At the DFT-r2SCAN level, a substitutional Zr impurity at the Ta site (Zr(Ta)) in TiTaNbRh (F-43m) (1-in-8 replacement) shows a ΔE_sub of 0.2 eV.